Relaxed structures from a DFT study of Ti substituting for Ru at the Σ7 (321)[-111] symmetric tilt grain boundary in CsCl-type RuAl

They can include metastable forms and reference structures, such as a clean host or a free molecule. Learned potentials proposed many of the starting structures, and made any amorphous part.

A slab (Al90Ru89Ti, net moment 6.4 μB), relaxed in r2SCAN with the first 24 atoms held:
180
Lattice="8.6113 -6.4441 0 6.889 6.4441 0 0 0 36.19" pbc="T T F"
Al 6.046 -1.102 15.931
Al 11.212 -1.102 15.931
Al 7.768 5.342 15.931
Ru 3.434 -1.059 16.024
Ru 8.601 -1.059 16.024
Ru 13.768 -1.059 16.024
Ru 1.659 0.991 17.229
Ru 6.826 0.991 17.229
Ru 11.992 0.991 17.229
Al 7.652 -5.491 17.29
Al 4.207 0.953 17.29
Al 9.374 0.953 17.29
Ru 6.867 -3.093 17.421
Ru 12.033 -3.093 17.421
Ru 8.589 3.351 17.421
Al 4.282 -3.061 17.555
Al 9.449 -3.061 17.555
Al 6.005 3.383 17.555
Ru 3.332 -0.911 18.633
Ru 8.499 -0.911 18.633
Ru 13.665 -0.911 18.633
Al 5.945 -0.894 18.704
Al 11.111 -0.894 18.704
Al 7.667 5.55 18.704
Al 7.629 -5.663 6.505
Al 4.184 0.781 6.505
Al 9.351 0.781 6.505
Ru 1.623 0.766 6.578
Ru 6.79 0.766 6.578
Ru 11.956 0.766 6.578
Ru 5.246 -1.434 7.225
Ru 10.413 -1.434 7.225
Ru 6.968 5.01 7.225
Al 2.677 -1.515 7.281
Al 7.844 -1.515 7.281
Al 13.011 -1.515 7.281
Ru 8.778 -3.811 7.875
Ru 5.334 2.633 7.875
Ru 10.501 2.633 7.876
Al 6.173 -3.741 7.994
Al 11.34 -3.742 7.994
Al 7.895 2.703 7.994
Ru 3.468 0.365 8.843
Ru 8.635 0.365 8.843
Ru 13.802 0.365 8.843
Al 0.883 0.329 8.906
Al 6.05 0.329 8.906
Al 11.217 0.329 8.907
Ru 6.952 -1.952 9.628
Ru 12.119 -1.952 9.628
Al 4.36 -1.943 9.615
Al 9.527 -1.943 9.614
Al 6.082 4.5 9.614
Ru 8.674 4.492 9.628
Al 7.852 -4.229 10.344
Al 4.407 2.215 10.344
Al 9.574 2.215 10.344
Ru 10.421 -4.228 10.375
Ru 6.976 2.216 10.375
Ru 12.143 2.216 10.375
Al 2.618 -0.106 11.22
Ru 5.199 -0.102 11.215
Al 7.785 -0.106 11.221
Ru 10.366 -0.102 11.215
Al 12.952 -0.106 11.221
Ru 6.921 6.342 11.215
Ru 3.466 -2.402 12.016
Al 6.038 -2.399 12.049
Ru 8.633 -2.402 12.016
Al 11.204 -2.399 12.049
Ru 5.189 4.042 12.016
Al 7.76 4.044 12.049
Al 9.552 -4.683 12.733
Al 6.108 1.761 12.733
Al 11.275 1.761 12.733
Ru 6.962 -4.68 12.75
Ru 3.517 1.764 12.75
Ru 8.684 1.765 12.751
Ru 1.737 -0.559 13.601
Al 4.332 -0.572 13.589
Ru 6.904 -0.559 13.602
Al 9.499 -0.572 13.589
Ru 12.071 -0.558 13.602
Al 14.666 -0.572 13.589
Al 7.702 -2.863 14.444
Al 4.257 3.581 14.444
Al 9.424 3.582 14.445
Ru 5.109 -2.897 14.514
Ru 10.276 -2.897 14.514
Ru 6.831 3.547 14.515
Al 2.777 1.297 15.032
Al 7.944 1.297 15.032
Al 13.111 1.297 15.031
Ru 8.77 -5.152 15.141
Ru 5.325 1.294 15.141
Ru 10.492 1.294 15.142
Ru 8.641 -4.952 19.434
Ru 5.196 1.497 19.435
Ru 10.36 1.496 19.435
Al 2.629 1.489 19.512
Al 7.794 1.494 19.508
Al 12.96 1.493 19.506
Ru 10.234 -2.693 20.142
Ru 6.79 3.755 20.149
Ru 5.065 -2.688 20.152
Al 7.637 -2.707 20.165
Al 4.194 3.737 20.173
Al 9.361 3.74 20.174
Ru 1.69 -0.38 21.03
Al 4.28 -0.361 21.026
Ru 6.854 -0.378 21.027
Al 9.449 -0.359 21.026
Ru 12.024 -0.378 21.027
Al 14.619 -0.362 21.036
Ru 6.868 -4.511 21.826
Al 9.452 -4.526 21.845
Ru 3.425 1.93 21.838
Al 6.012 1.927 21.846
Ru 8.589 1.935 21.829
Al 11.175 1.927 21.843
Al 11.122 -2.231 22.548
Ru 3.395 -2.214 22.578
Al 5.963 -2.227 22.569
Ru 8.556 -2.217 22.568
Ru 5.115 4.225 22.582
Al 7.687 4.222 22.58
Ru 8.592 -6.367 23.442
Al 2.559 0.079 23.432
Ru 5.14 0.082 23.424
Al 7.725 0.089 23.413
Ru 10.306 0.085 23.423
Al 12.902 0.094 23.418
Al 7.726 -4.059 24.204
Ru 10.308 -4.07 24.225
Al 4.293 2.374 24.229
Ru 6.869 2.389 24.228
Al 9.453 2.393 24.207
Ru 12.027 2.386 24.223
Ru 11.987 -1.778 24.919
Al 4.247 -1.759 24.978
Ru 6.829 -1.765 24.959
Al 9.41 -1.756 24.961
Al 5.975 4.681 24.996
Ru 8.547 4.677 24.999
Ru 3.422 0.538 25.832
Al 6.014 0.549 25.833
Al 11.195 0.55 25.827
Ru 13.77 0.546 25.828
Ru 8.594 0.556 25.8
Al 0.858 0.525 25.876
Al 6.021 -3.606 26.607
Ru 8.618 -3.601 26.563
Al 11.19 -3.6 26.611
Ru 5.162 2.841 26.626
Al 7.734 2.849 26.634
Ru 10.323 2.838 26.589
Al 12.787 -1.335 27.154
Al 7.695 -1.354 27.272
Ru 5.116 -1.305 27.346
Ru 10.278 -1.287 27.345
Al 2.522 -1.331 27.353
Ru 6.715 5.163 27.547
Al 7.832 -5.321 28.162
Al 4.35 1.041 28.223
Al 9.528 1.023 28.174
Ru 6.976 0.914 28.277
Ru 1.788 1.014 28.312
Ru 12.181 0.876 28.386
Al 9.495 -3.143 28.931
Al 4.336 -3.196 28.954
Ru 6.896 -3.111 28.988
Ru 12.15 -2.924 29.033
Al 6.11 3.111 28.971
Ru 8.64 3.284 28.999
Ru 8.38 -0.885 29.621
Ti 13.511 -0.921 29.607
Ru 3.406 -0.881 29.668
Al 5.857 -0.903 29.697
Al 10.827 -0.84 29.725
Al 7.853 5.539 29.69

A slab (Al90Ru89Ti, net moment 6.7 μB), relaxed in r2SCAN with the first 24 atoms held:
180
Lattice="8.6113 -6.4441 0 6.889 6.4441 0 0 0 36.19" pbc="T T F"
Al 6.046 -1.102 15.931
Al 11.212 -1.102 15.931
Al 7.768 5.342 15.931
Ru 3.434 -1.059 16.024
Ru 8.601 -1.059 16.024
Ru 13.768 -1.059 16.024
Ru 1.659 0.991 17.229
Ru 6.826 0.991 17.229
Ru 11.992 0.991 17.229
Al 7.652 -5.491 17.29
Al 4.207 0.953 17.29
Al 9.374 0.953 17.29
Ru 6.867 -3.093 17.421
Ru 12.033 -3.093 17.421
Ru 8.589 3.351 17.421
Al 4.282 -3.061 17.555
Al 9.449 -3.061 17.555
Al 6.005 3.383 17.555
Ru 3.332 -0.911 18.633
Ru 8.499 -0.911 18.633
Ru 13.665 -0.911 18.633
Al 5.945 -0.894 18.704
Al 11.111 -0.894 18.704
Al 7.667 5.55 18.704
Al 7.631 -5.663 6.506
Al 4.187 0.781 6.506
Al 9.354 0.781 6.506
Ru 1.625 0.767 6.578
Ru 6.792 0.767 6.578
Ru 11.958 0.767 6.578
Ru 5.246 -1.435 7.225
Ru 10.413 -1.435 7.225
Ru 6.969 5.009 7.225
Al 2.677 -1.514 7.281
Al 7.844 -1.514 7.281
Al 13.011 -1.514 7.281
Ru 8.779 -3.811 7.876
Ru 5.334 2.633 7.876
Ru 10.501 2.633 7.876
Al 6.174 -3.741 7.994
Al 11.341 -3.741 7.994
Al 7.896 2.703 7.994
Ru 3.469 0.365 8.843
Ru 8.636 0.365 8.843
Ru 13.803 0.365 8.843
Al 0.884 0.329 8.906
Al 6.051 0.329 8.906
Al 11.218 0.329 8.906
Ru 6.952 -1.952 9.628
Ru 12.119 -1.952 9.628
Al 4.36 -1.943 9.614
Al 9.527 -1.943 9.614
Al 6.083 4.501 9.615
Ru 8.675 4.492 9.628
Al 7.852 -4.229 10.344
Al 4.408 2.216 10.344
Al 9.575 2.216 10.344
Ru 10.421 -4.228 10.375
Ru 6.977 2.216 10.375
Ru 12.144 2.216 10.375
Al 2.619 -0.106 11.22
Ru 5.199 -0.101 11.215
Al 7.785 -0.106 11.22
Ru 10.366 -0.101 11.215
Al 12.953 -0.106 11.22
Ru 6.922 6.343 11.215
Ru 3.467 -2.401 12.016
Al 6.038 -2.399 12.049
Ru 8.634 -2.401 12.016
Al 11.205 -2.399 12.049
Ru 5.189 4.043 12.016
Al 7.76 4.045 12.049
Al 9.553 -4.683 12.733
Al 6.108 1.762 12.733
Ru 8.684 1.765 12.75
Al 11.275 1.762 12.733
Ru 6.962 -4.679 12.75
Ru 3.517 1.765 12.751
Ru 1.738 -0.558 13.602
Al 4.333 -0.571 13.589
Ru 6.905 -0.558 13.602
Al 9.5 -0.571 13.589
Ru 12.072 -0.558 13.601
Al 14.667 -0.571 13.589
Al 7.702 -2.862 14.444
Al 4.257 3.582 14.444
Al 9.425 3.582 14.443
Ru 5.109 -2.896 14.513
Ru 10.276 -2.897 14.514
Ru 6.832 3.547 14.514
Al 2.777 1.297 15.032
Al 7.945 1.297 15.031
Al 13.111 1.297 15.032
Ru 8.77 -5.15 15.141
Ru 5.326 1.294 15.142
Ru 10.494 1.295 15.142
Ru 8.64 -4.949 19.432
Ru 5.196 1.495 19.431
Ru 10.363 1.497 19.432
Al 2.629 1.496 19.507
Al 7.795 1.493 19.51
Al 12.962 1.493 19.515
Ru 5.066 -2.688 20.153
Al 7.633 -2.71 20.161
Ru 10.234 -2.687 20.15
Al 4.193 3.738 20.171
Al 9.359 3.736 20.17
Ru 6.788 3.756 20.152
Ru 1.691 -0.38 21.022
Al 4.287 -0.355 21.034
Ru 6.858 -0.38 21.027
Al 9.453 -0.357 21.03
Ru 12.026 -0.383 21.024
Al 14.613 -0.357 21.027
Ru 6.869 -4.504 21.844
Al 9.456 -4.523 21.835
Ru 3.424 1.938 21.827
Al 6.006 1.918 21.84
Ru 8.587 1.935 21.834
Al 11.174 1.916 21.844
Ru 3.398 -2.22 22.573
Al 5.972 -2.211 22.587
Ru 8.557 -2.223 22.557
Al 11.141 -2.214 22.59
Ru 5.126 4.221 22.569
Al 7.691 4.223 22.568
Ru 8.576 -6.354 23.424
Al 2.556 0.084 23.404
Ru 5.138 0.088 23.441
Al 7.725 0.075 23.426
Ru 10.3 0.079 23.431
Al 12.881 0.072 23.412
Ru 10.314 -4.061 24.199
Al 7.747 -4.031 24.247
Al 4.284 2.402 24.209
Ru 6.861 2.384 24.209
Al 9.454 2.377 24.22
Ru 12.044 2.386 24.213
Al 9.394 -1.786 24.922
Ru 8.562 4.678 24.949
Al 4.26 -1.786 24.977
Ru 6.825 -1.753 25.012
Ru 11.982 -1.748 25.044
Al 5.975 4.687 24.967
Ru 3.456 0.503 25.793
Ru 8.617 0.496 25.844
Al 0.854 0.57 25.814
Al 11.193 0.587 25.802
Ru 13.755 0.551 25.792
Al 6.032 0.56 25.866
Al 11.217 -3.723 26.522
Al 6.005 -3.604 26.624
Al 7.731 2.831 26.594
Ru 10.316 2.845 26.59
Ru 5.147 2.863 26.587
Ru 8.648 -3.541 26.672
Al 2.488 -1.337 27.289
Ru 6.896 5.151 27.318
Al 7.57 -1.309 27.364
Al 13.024 -1.275 27.376
Ru 5.035 -1.268 27.467
Ti 10.293 -1.424 27.615
Al 7.723 -5.466 28.163
Ru 1.764 0.98 28.247
Al 9.398 1.137 28.192
Al 4.295 1.165 28.196
Ru 11.989 0.924 28.265
Ru 6.885 1.038 28.307
Ru 11.822 -2.928 28.893
Al 5.974 3.352 28.931
Ru 6.834 -3.173 29
Al 11.168 3.171 28.967
Ru 8.58 3.365 28.994
Al 9.311 -3.459 29.219
Ru 8.998 -0.983 29.495
Ru 3.619 -0.906 29.558
Al 6.272 -0.88 29.722
Ru 13.884 -0.846 29.741
Al 7.803 5.606 29.658
Al 11.453 -0.717 30.055

A slab (Al90Ru89Ti, net moment 5.9 μB), relaxed in r2SCAN with the first 24 atoms held:
180
Lattice="8.6113 -6.4441 0 6.889 6.4441 0 0 0 36.19" pbc="T T F"
Al 6.046 -1.102 15.931
Al 11.212 -1.102 15.931
Al 7.768 5.342 15.931
Ru 3.434 -1.059 16.024
Ru 8.601 -1.059 16.024
Ru 13.768 -1.059 16.024
Ru 1.659 0.991 17.229
Ru 6.826 0.991 17.229
Ru 11.992 0.991 17.229
Al 7.652 -5.491 17.29
Al 4.207 0.953 17.29
Al 9.374 0.953 17.29
Ru 6.867 -3.093 17.421
Ru 12.033 -3.093 17.421
Ru 8.589 3.351 17.421
Al 4.282 -3.061 17.555
Al 9.449 -3.061 17.555
Al 6.005 3.383 17.555
Ru 3.332 -0.911 18.633
Ru 8.499 -0.911 18.633
Ru 13.665 -0.911 18.633
Al 5.945 -0.894 18.704
Al 11.111 -0.894 18.704
Al 7.667 5.55 18.704
Al 7.63 -5.663 6.506
Al 4.186 0.781 6.506
Al 9.353 0.78 6.506
Ru 1.624 0.767 6.578
Ru 6.791 0.767 6.578
Ru 11.958 0.767 6.578
Ru 5.245 -1.435 7.225
Ru 10.412 -1.435 7.225
Ru 6.968 5.009 7.225
Al 2.676 -1.514 7.281
Al 7.843 -1.514 7.281
Al 13.01 -1.514 7.281
Ru 8.778 -3.811 7.876
Ru 5.334 2.633 7.876
Ru 10.501 2.633 7.876
Al 6.173 -3.742 7.994
Al 11.34 -3.742 7.994
Al 7.895 2.702 7.994
Ru 3.469 0.365 8.844
Ru 8.635 0.365 8.843
Ru 13.802 0.365 8.844
Al 0.883 0.329 8.906
Al 6.05 0.329 8.906
Al 11.217 0.329 8.906
Ru 6.952 -1.952 9.628
Ru 12.118 -1.952 9.628
Al 4.36 -1.944 9.615
Al 9.526 -1.943 9.615
Al 6.082 4.501 9.615
Ru 8.674 4.492 9.628
Al 7.851 -4.229 10.345
Al 4.407 2.216 10.344
Al 9.574 2.215 10.344
Ru 10.421 -4.228 10.375
Ru 6.976 2.216 10.375
Ru 12.143 2.216 10.375
Al 2.618 -0.107 11.221
Ru 5.199 -0.102 11.215
Al 7.785 -0.106 11.22
Ru 10.366 -0.102 11.215
Al 12.952 -0.106 11.221
Ru 6.921 6.342 11.215
Ru 3.467 -2.402 12.016
Al 6.037 -2.4 12.049
Ru 8.633 -2.402 12.017
Al 11.204 -2.399 12.049
Ru 5.189 4.042 12.016
Al 7.76 4.045 12.049
Al 9.552 -4.683 12.733
Al 6.108 1.761 12.733
Al 11.275 1.761 12.733
Ru 6.961 -4.68 12.751
Ru 3.517 1.765 12.75
Ru 8.684 1.764 12.75
Ru 1.738 -0.558 13.602
Al 4.332 -0.572 13.589
Ru 6.904 -0.559 13.601
Al 9.499 -0.572 13.589
Ru 12.072 -0.559 13.602
Al 14.666 -0.572 13.589
Al 7.701 -2.863 14.445
Al 4.257 3.581 14.445
Al 9.424 3.581 14.444
Ru 5.109 -2.897 14.515
Ru 10.276 -2.897 14.514
Ru 6.832 3.546 14.515
Al 2.777 1.297 15.032
Al 7.945 1.296 15.032
Al 13.111 1.297 15.032
Ru 8.77 -5.151 15.142
Ru 5.326 1.292 15.142
Ru 10.492 1.294 15.141
Ru 8.64 -4.947 19.433
Ru 5.194 1.498 19.43
Ru 10.363 1.496 19.435
Al 2.628 1.492 19.512
Al 7.793 1.49 19.508
Al 12.962 1.492 19.511
Ru 5.07 -2.691 20.147
Ru 6.793 3.755 20.15
Al 7.641 -2.705 20.175
Ru 10.237 -2.689 20.152
Al 4.196 3.738 20.177
Al 9.361 3.739 20.169
Ru 1.689 -0.379 21.034
Al 4.284 -0.357 21.026
Ru 6.855 -0.381 21.026
Al 9.446 -0.363 21.027
Ru 12.02 -0.379 21.031
Al 14.612 -0.364 21.019
Ru 6.867 -4.51 21.834
Al 9.454 -4.516 21.841
Ru 3.424 1.931 21.837
Al 6.006 1.925 21.837
Ru 8.591 1.934 21.826
Al 11.175 1.926 21.844
Ru 3.399 -2.21 22.57
Al 5.971 -2.224 22.577
Ru 8.563 -2.216 22.58
Al 11.135 -2.226 22.584
Ru 5.118 4.229 22.584
Al 7.693 4.218 22.579
Ru 8.573 -6.363 23.409
Al 2.563 0.09 23.438
Ru 5.142 0.082 23.422
Al 7.724 0.082 23.413
Ru 10.301 0.082 23.43
Al 12.89 0.093 23.418
Al 7.727 -4.054 24.226
Ru 10.298 -4.067 24.22
Al 4.272 2.382 24.219
Ru 6.854 2.379 24.21
Al 9.442 2.392 24.197
Ru 12.029 2.389 24.221
Al 4.249 -1.75 24.967
Ru 6.837 -1.76 24.978
Al 9.42 -1.78 24.98
Ru 12.024 -1.75 24.976
Al 5.992 4.688 24.999
Ru 8.566 4.682 24.972
Al 0.823 0.519 25.768
Ru 8.589 0.538 25.803
Al 11.195 0.537 25.832
Ru 13.754 0.545 25.822
Al 6.028 0.556 25.831
Ru 3.389 0.563 25.932
Al 11.185 -3.535 26.546
Ru 8.616 -3.66 26.647
Al 6.016 -3.6 26.617
Ru 5.145 2.842 26.592
Ru 10.332 2.816 26.563
Al 7.725 2.857 26.577
Al 2.545 -1.441 27.298
Al 7.698 -1.353 27.34
Ru 5.111 -1.286 27.344
Ru 10.286 -1.301 27.337
Al 12.865 -1.318 27.364
Ru 6.883 5.194 27.409
Al 7.668 -5.453 28.236
Al 4.557 1.033 28.225
Al 9.559 1.009 28.154
Ru 7.034 0.994 28.301
Ru 12.067 1.019 28.31
Ti 1.942 0.959 28.427
Al 4.254 -3.1 28.933
Al 5.983 3.288 28.94
Ru 11.928 -3.247 28.96
Ru 6.833 -3.129 29.003
Al 9.373 -2.995 28.977
Ru 8.573 3.269 28.958
Ru 3.197 -0.686 29.591
Al 5.911 -0.895 29.657
Al 11.074 -0.896 29.667
Ru 13.657 -0.916 29.694
Ru 8.481 -0.764 29.668
Al 7.547 5.356 29.84

A slab (Al90Ru89Ti, net moment 6.9 μB), relaxed in r2SCAN with the first 24 atoms held:
180
Lattice="8.6113 -6.4441 0 6.889 6.4441 0 0 0 36.19" pbc="T T F"
Al 6.046 -1.102 15.931
Al 11.212 -1.102 15.931
Al 7.768 5.342 15.931
Ru 3.434 -1.059 16.024
Ru 8.601 -1.059 16.024
Ru 13.768 -1.059 16.024
Ru 1.659 0.991 17.229
Ru 6.826 0.991 17.229
Ru 11.992 0.991 17.229
Al 7.652 -5.491 17.29
Al 4.207 0.953 17.29
Al 9.374 0.953 17.29
Ru 6.867 -3.093 17.421
Ru 12.033 -3.093 17.421
Ru 8.589 3.351 17.421
Al 4.282 -3.061 17.555
Al 9.449 -3.061 17.555
Al 6.005 3.383 17.555
Ru 3.332 -0.911 18.633
Ru 8.499 -0.911 18.633
Ru 13.665 -0.911 18.633
Al 5.945 -0.894 18.704
Al 11.111 -0.894 18.704
Al 7.667 5.55 18.704
Al 7.631 -5.663 6.506
Al 4.186 0.781 6.506
Al 9.353 0.781 6.506
Ru 1.624 0.767 6.578
Ru 6.791 0.767 6.578
Ru 11.958 0.767 6.578
Ru 5.246 -1.435 7.225
Ru 10.413 -1.435 7.225
Ru 6.968 5.009 7.225
Al 2.677 -1.514 7.281
Al 7.844 -1.514 7.281
Al 13.01 -1.514 7.281
Ru 8.779 -3.811 7.876
Ru 5.334 2.633 7.876
Ru 10.501 2.633 7.876
Al 6.173 -3.742 7.994
Al 11.34 -3.742 7.994
Al 7.896 2.703 7.994
Ru 3.469 0.365 8.843
Ru 8.635 0.365 8.843
Ru 13.802 0.365 8.843
Al 0.884 0.329 8.906
Al 6.05 0.329 8.906
Al 11.217 0.329 8.906
Ru 6.952 -1.952 9.628
Ru 12.119 -1.952 9.628
Al 4.36 -1.943 9.615
Al 9.527 -1.943 9.615
Al 6.082 4.501 9.615
Ru 8.674 4.492 9.628
Al 7.852 -4.228 10.344
Al 4.407 2.216 10.344
Al 9.574 2.215 10.344
Ru 10.421 -4.228 10.375
Ru 6.976 2.216 10.375
Ru 12.143 2.216 10.375
Al 2.619 -0.106 11.22
Ru 5.199 -0.101 11.215
Al 7.785 -0.106 11.22
Ru 10.366 -0.101 11.215
Al 12.952 -0.106 11.22
Ru 6.921 6.343 11.215
Ru 3.467 -2.402 12.016
Al 6.038 -2.399 12.049
Ru 8.634 -2.401 12.016
Al 11.205 -2.399 12.049
Ru 5.189 4.042 12.016
Al 7.76 4.045 12.049
Al 9.552 -4.683 12.733
Al 6.108 1.762 12.733
Al 11.275 1.761 12.733
Ru 6.962 -4.679 12.75
Ru 3.517 1.765 12.75
Ru 8.684 1.765 12.75
Ru 1.738 -0.558 13.601
Al 4.332 -0.572 13.589
Ru 6.905 -0.558 13.602
Al 9.5 -0.571 13.589
Ru 12.072 -0.558 13.602
Al 14.666 -0.572 13.589
Al 7.702 -2.863 14.444
Al 4.257 3.582 14.445
Al 9.424 3.582 14.444
Ru 5.109 -2.896 14.514
Ru 10.276 -2.897 14.514
Ru 6.832 3.547 14.514
Al 2.778 1.297 15.032
Al 7.944 1.297 15.032
Al 13.111 1.297 15.031
Ru 8.771 -5.151 15.141
Ru 5.326 1.293 15.141
Ru 10.493 1.295 15.142
Ru 8.638 -4.949 19.431
Ru 5.193 1.497 19.434
Ru 10.358 1.499 19.433
Al 2.627 1.496 19.511
Al 7.792 1.493 19.508
Al 12.959 1.496 19.506
Ru 6.791 3.755 20.148
Ru 5.067 -2.686 20.154
Al 7.639 -2.707 20.173
Ru 10.236 -2.685 20.151
Al 4.196 3.739 20.178
Al 9.359 3.739 20.169
Ru 1.689 -0.378 21.027
Al 4.284 -0.354 21.03
Ru 6.856 -0.38 21.026
Al 9.451 -0.351 21.031
Ru 12.022 -0.378 21.022
Al 14.615 -0.362 21.032
Ru 6.861 -4.511 21.831
Al 9.444 -4.522 21.827
Ru 3.419 1.936 21.84
Al 6.006 1.923 21.844
Ru 8.583 1.939 21.828
Al 11.167 1.918 21.84
Ru 3.4 -2.217 22.568
Al 5.974 -2.218 22.582
Ru 8.572 -2.207 22.575
Al 11.146 -2.211 22.585
Ru 5.126 4.219 22.582
Al 7.692 4.226 22.581
Ru 8.58 -6.357 23.436
Al 2.555 0.072 23.417
Ru 5.137 0.09 23.433
Al 7.721 0.085 23.412
Ru 10.294 0.082 23.441
Al 12.876 0.066 23.404
Ru 10.3 -4.07 24.188
Al 7.732 -4.016 24.192
Al 4.291 2.397 24.234
Ru 6.862 2.383 24.224
Al 9.448 2.392 24.202
Ru 12.026 2.374 24.208
Al 4.256 -1.767 24.964
Al 9.436 -1.773 25.015
Ru 12.001 -1.77 25.001
Ru 6.846 -1.745 24.981
Al 5.972 4.667 24.983
Ru 8.555 4.676 24.983
Ru 3.438 0.539 25.808
Ru 8.594 0.539 25.808
Al 11.183 0.529 25.85
Ru 13.787 0.583 25.757
Al 0.877 0.547 25.854
Al 6.024 0.571 25.856
Al 11.124 -3.659 26.516
Al 6.005 -3.596 26.578
Ru 8.587 -3.621 26.598
Al 7.724 2.824 26.619
Ru 10.31 2.838 26.567
Ru 5.082 2.864 26.721
Al 12.949 -1.164 27.218
Al 7.719 -1.352 27.32
Al 2.551 -1.316 27.32
Ru 5.14 -1.311 27.332
Ru 6.856 5.141 27.363
Ru 10.403 -1.416 27.557
Al 9.517 1.04 28.148
Al 7.755 -5.46 28.191
Al 4.353 0.934 28.17
Ru 6.966 0.941 28.336
Ru 12.097 1.034 28.278
Ru 1.793 1.038 28.365
Al 4.292 -3.14 28.913
Al 9.274 -3.22 28.983
Ru 6.81 -3.137 28.979
Ti 12.053 -2.88 28.998
Al 6.192 3.256 28.964
Ru 8.657 3.336 28.994
Ru 8.455 -0.818 29.637
Ru 13.501 -1.098 29.654
Ru 3.299 -0.878 29.659
Al 5.839 -0.904 29.704
Al 7.604 5.563 29.679
Al 10.966 -0.481 29.887
